DFT results

r2SCAN+rVV10 on rescaled rev-vdW-DF2 geometries predicts that a single Sn-for-Co substitution 3.0 Å under the mixed Co–Si termination of CoSi(100) (remark: the same calculation in rev-vdW-DF2 missed its lab check on pure metals; the slab may have a lower magnetic state; metastable, as a structure with a displaced host atom lies over 1 eV lower) has an E$_{seg}$ (vs. equivalent site 4.3 Å deep, negative when this site is preferred) of -0.86 eV.

RPBE gives Si-terminated fluorite CoSi$_2$(111) joined to a like-terminated fluorite CoSi$_2$(111) slab through 8.2 × 10¹⁴ atoms cm⁻² of boron (listed from the bottom up, close-packed rows parallel, the two leads twinned) (remark: the same calculation in r2SCAN missed its lab check; an idealized interface; the parted faces rebuild) a work of separation W$_{sep}$ at the weakest plane of 2.29 J/m2.

binary-encounter-Bethe (BEB) theory on Hartree-Fock orbitals with an ωB97M-V threshold gives gaseous EtPO3H2 (name: ethylphosphonic acid) (remark: not checked against measurements) an electron-impact total ionization cross section (TICS) at 100 eV of 12.2 Å², an electron-impact total ionization cross section (TICS) at 200 eV of 10.2 Å², an electron-impact total ionization cross section (TICS) at 500 eV of 6.25 Å² and an electron-impact total ionization cross section (TICS) at 1000 eV of 3.85 Å².

r2SCAN+rVV10 predicts that the band of the bend of SiH bonded to three Si (2 modes per cell) at the reacting site before the step SbH3(g) → SbH2* + H* (at two bonded surface atoms (bare Si and bare Si)) on otherwise H-covered Si(110) (1.3 nm² cell) has an intensity-weighted band center in the harmonic approximation of 624 cm⁻¹ and an ω$_{harm}$ (D in place of H) of 467 cm⁻¹.

DFT-r2SCAN predicts that a Zn atom (bonded to 4 O; 3.04 Å from the defect) at interstitial H (charge +1; as a hydroxyl; nearest metals In at 2.3 Å, Zn at 2.5 Å, In at 2.6 Å, Zn at 3.0 Å and In at 3.1 Å) in In-Ga-Zn oxide (amorphous, 2:1:3 metal atomic ratio) (remark: not checked against measurements; a learned potential made the glass; without the cell's charged background, about 0.2 eV higher per unit of positive charge; with the core hole its sign may differ) has a Zn 1s binding energy shift in the initial-state approximation, relative to the Zn mean in the pristine film of -0.27 eV and an initial-state chemical shift of the Zn 1s XPS binding energy from the same atom's defect-free value of 0.11 eV.

rev-vdW-DF2 gives the cyclic fragment cyclo[CH(SiH$_2$)CHCHCHCH] on Ni-terminated δ-Ni$_2$Si(100), indexed with b < a < c a shortest adsorbate-to-substrate Si–Ni bond distance of 2.27 angstrom, a shortest bond between an Si atom of the adsorbate and an Si atom of the surface of 2.83 angstrom, a shortest adsorbate-to-substrate H–Ni bond distance of 1.66 angstrom, a shortest adsorbate-to-substrate C–Ni bond distance of 2.08 angstrom, an adsorbate Si–H bond length of 1.65 angstrom and an adsorbate Si–C bond length of 1.93 angstrom.

r2SCAN+rVV10 gives one NO molecule on free-standing monolayer h-BN with a triangular nine-atom hole (six B and three N) whose 9 rim atoms each carry one H (at the saddle point for passage through the sheet) a theoretical E$_{LUMO}$ − E$_{HOMO}$ at Γ (96 sheet atoms per periodic cell) of 0.77 eV.

LAK with a full core hole on r2SCAN geometries gives an O atom (of a hydroxyl; neighbours Zn at 1.93 Å (which has 4 O), In at 2.08 Å (6 O); H at 0.986 Å; 0.99 Å from the defect) at interstitial H (charge +1; as a hydroxyl; nearest metals Zn at 2.5 Å, In at 2.6 Å, Ga at 3.0 Å, In at 3.0 Å and In at 3.2 Å) in glassy InGaZnO$_4$ (remark: such values missed their lab check; a learned potential made the glass; includes a lasting rearrangement of the glass) an O K-edge XANES onset shift (same atom, with defect minus without) of 1.60 eV and an O K-edge absorption centroid shift relative to the same atom without the defect of 0.95 eV.

HSE06 on r2SCAN geometries gives an O atom (of a hydroxyl; neighbours Zn at 2.02 Å (which has 4 O), Zn at 2.27 Å (5 O), In at 2.30 Å (6 O); H at 0.972 Å; 0.97 Å from the defect) at interstitial H (charge -1; as a hydroxyl; nearest metals Zn at 2.5 Å, In at 2.5 Å, Zn at 2.6 Å, Zn at 2.6 Å and In at 2.7 Å) in In-Ga-Zn oxide (amorphous, 1:1:4 metal atomic ratio) (remark: such values missed their lab check; a learned potential made the glass; it may ionize in a larger cell; metals trap two of the electrons, and in HSE06 such forms are almost never as stable as charge +1; includes a lasting rearrangement of the glass) a NQCC C_Q for ¹⁷O of -5.84 MHz and a η (EFG) of 0.47.

DFT-r2SCAN predicts that the Zn interstitial in monoclinic ZrO$_2$ (ground-state configuration along the migration path) (remark: a rival form or path lies close; not checked against measurements) has a relaxation volume (charge state +2, electron reservoir at the VBM) of 6.7 Å3 and a relaxation volume in charge state +2 with the Fermi level at the conduction band minimum of 6.9 Å3.

HSE06-D3//r2SCAN+rVV10 gives atomic F adsorbed on hydroxylated hexagonal La2O3(0001), with 10.0 OH per nm² (at an adsorbate coverage of 0.83 per square nanometre) (remark: not checked against measurements; one of several forms of this termination; the surface is metastable, as it has a lower form) an electronic adsorption energy ΔE$_{ads}$, exothermic negative of -3.17 eV and an E$_{ads}$ (vs. ½ F$_2$) of -2.40 eV.

B3LYP-D4/C-PCM with 12 explicit outer waters gives the aqueous species SiO(C$_3$H$_4$O$_3$)(OH)$_2$²⁻ (tetrahedral, singlet, ligand bound by 1 alcohol O; ligand, in any protonation state: L-lactate) a mean bond length from Si to the ligand's alcohol O of 1.657 Å, a mean distance from silicon to its oxo oxygen atoms of 1.582 angstrom, an average silicon–hydroxide bond distance of 1.660 angstrom, a n$_{HB}$ donated to outer-shell waters of 1 and a number of hydrogen bonds donated to the solute by outer-shell water molecules of 10.

PBEsol at r2SCAN's lattice gives a C dopant on an O site next to a Mg dopant on a Si site in α-quartz SiO$_2$ (q = 0, point group C1) (remark: the ground state's spin is unsure) a C-O bond distance at the defect site of 1.351 angstrom.

PBEsol (partly with r2SCAN force constants) + T-matrix and Boltzmann transport gives a Sn dopant on an Al site in AlN (charge +1, defect conc. 1E20 cm-3, w/o free-carrier scattering) (remark: the same calculation in r2SCAN missed its lab check on dopants that give free carriers; the defect's scattering is probably a little low) a mean defect-induced phonon scattering rate at 2 THz of 2.8 ns⁻¹, a mean defect-induced phonon scattering rate at 3 THz of 39 ns⁻¹, a mean defect-induced phonon scattering rate at 4 THz of 400 ns⁻¹, a mean defect-induced phonon scattering rate at 6 THz of 86 ns⁻¹, a mean defect-induced phonon scattering rate at 8 THz of 80 ns⁻¹ and a mean defect-induced phonon scattering rate at 12 THz of 63 ns⁻¹.

PBE0-D3(BJ) predicts that the gas-phase reaction SiHMe(OEt)2 + H2O → SiH(OH)(OEt)2 + CH4 has a molar enthalpy of reaction, Δ_rH_m, at 298 K of -104.6 kJ/mol and a ΔS$_{rxn}$ at 298 K and 1 bar of -11 J/(mol K).

HSE06 on r2SCAN geometries gives an In atom (neighbours O at 2.14, 2.14, 2.14, 2.16, 2.21 and 2.28 Å; nearest metal Zn at 3.03 Å; 5.08 Å from the defect) at an O vacancy (charge +1; the missing O was bonded to 1 In and 2 Ga; nearest metals Ga at 1.8 Å, In at 2.3 Å, Ga at 3.0 Å, Zn at 3.1 Å and Ga at 3.4 Å) in In-Ga-Zn oxide (amorphous, 1:1:2 metal atomic ratio) (remark: not checked against measurements; a learned potential made the glass; it may ionize in a larger cell; this method's Ga and In couplings were 30 to 70% too small in two measured radicals; the isotropic part lacks core polarization; this form is never the stable one in HSE06) a Fermi contact term for ¹¹⁵In of 103 MHz, a principal hyperfine parameter A$_{ii}$ of ¹¹⁵In (smallest in magnitude) of 102 MHz, a ¹¹⁵In A-tensor principal value (middle by absolute value) of 102 MHz and a largest-magnitude principal value of the ¹¹⁵In hyperfine tensor of 107 MHz.

PBEsol on HSE06 geometries gives a F dopant on an O site next to a N dopant on an O site in ZnO (charge +1, spin 1/2, about Cs symmetry, nucleus: Zn with 1 N at 1.94 Å and 3 O at 1.98 to 1.99 Å, 1.94 Å from the atom with the most spin) (remark: the isotropic part lacks core polarization) an isotropic hyperfine coupling constant of ⁶⁷Zn of -17.9 MHz and a ⁶⁷Zn anisotropic hyperfine constant b (A∥ = a + 2b) of -3.01 MHz.

r2SCAN+rVV10 predicts that the reaction O-H* + O-Hf(NEtMe)3* → (O)2Hf(NEtMe)2* + HNEtMe (later ligand exchange; following O-H* + Hf(NEtMe)4 → O-Hf(NEtMe)3* + HNEtMe; the grafted Hf is bonded to two O of the surface) on hydroxylated monoclinic HfO$_2$($\bar{1}$11) with 2.3 terminal and 2.3 bridging OH/nm² (1.31 nm² slab cell) (remark: not checked against measurements) has a reaction energy to the separated products of 1.58 eV, a ΔE$_r$ at the best site identified, products at infinite separation of 1.03 eV, an energy of reaction to the adsorbed products (desorption not included) of 0.69 eV and an energy required to desorb the gaseous product of 0.89 eV.

DFT-HSE06 gives a vacancy of Cu next to a vacancy of Cu in Cu2O in Pn-3m (in its lowest form at each charge) (remark: the supercell may bias an open shell's anisotropy; not checked against measurements) a ΔE$_f$ (q = 0) at a hydrostatic volume change ΔV/V$_0$ = -1.5% of -176 meV, a ΔE$_f$ (q = 0) at a hydrostatic volume change ΔV/V$_0$ = +1.5% of 114 meV, a change in defect formation energy at -2% biaxial strain in the (001) plane, most favorable orientation, charge state 0 of -97 meV, a change in defect formation energy at +2% biaxial strain in the (001) plane, most favorable orientation, charge state 0 of 24 meV, a ΔE$_{form}$ (-1% strain, uniaxial stress ∥ [110], q = 0, most stable orientation) of -29 meV and a ΔE$_{form}$ (+1% strain, uniaxial stress ∥ [110], q = 0, most stable orientation) of 0 meV.

transition-state theory on optB88-vdW//r2SCAN+rVV10 predicts that the reaction C2H5S* + H2O → EtSH + OH* at a full inhibitor layer of ethanethiol (bound by EtSH → C2H5S* + ½ H2; 6.1 per nm²) on bare copper(111) (1.48 nm² surface unit cell, gas-phase pressure of 10 Pa) (remark: r2SCAN+rVV10 missed its lab check on layers' densities and losses; a lower path may exist) has an Arrhenius activation energy of the surface reaction starting from the adsorbed state at 250 °C of 0.83 eV, a log10 of the rate constant from the adsorbed state in s⁻¹ at 250 °C of 1.1, a log10(k$_{rev}$/s⁻¹) at 250 °C of 12.6 and a log10 of the reaction probability per impingement at T = 250 °C of -14.9.

PBE0-D3(BJ) predicts that the gas-phase reaction BCl2(O2CH) → BHCl2 + CO2 (remark: not checked against measurements) has a molar enthalpy of reaction, Δ_rH_m, at 298 K of 63.1 kJ/mol and a ΔS$_{rxn}$ at 298 K and 1 bar of 132 J/(mol K).

optB88-vdW//rev-vdW-DF2 predicts that H$_2$O/θ-CuAl$_2$(001) (Al-terminated) (remark: the same calculation in rev-vdW-DF2 missed its lab check) has an adsorbate binding energy (negative = attractive) of -0.60 eV.

harmonic transition-state theory on r2SCAN+rVV10//rev-vdW-DF2 predicts that the surface reaction TiBr* + H* → Ti* + HBr* on the Al-terminated Al$_3$Ti(110) surface (remark: the same calculation in rev-vdW-DF2 missed its lab check on barriers; the program warned about an electronic state; a lower minimum lies just before the saddle; the saddle is mainly another motion than the bond's breaking) has a common logarithm of the rate constant of the forward reaction in s⁻¹ per site, at 200 °C and unit coverages of -13.1, a common logarithm of the rate constant of the forward reaction in s⁻¹ per site, at 300 °C and unit coverages of -8.3 and a common logarithm of the rate constant of the forward reaction in s⁻¹ per site, at 400 °C and unit coverages of -5.0.

r2SCAN molecular dynamics gives one impact of a neutral 15 eV Ar atom on monolayer MoS$_2$ (incident along the normal, aimed at a point 0.1 Å from the highest atom, which is S, on a line that passes 0.10 Å from S at the top and 1.73 Å from Mo 1.6 Å below the top, slab at 0 K, depths below the host's highest atom, negative above it) (remark: one trajectory, not a mean) a nearest-neighbor distance of the projectile at t = 94.8 fs of 2.97 angstrom, a nearest-neighbor distance of the projectile at t = 124.6 fs of 3.47 angstrom and a nearest-neighbor distance of the projectile at t = 150 fs of 4.18 angstrom.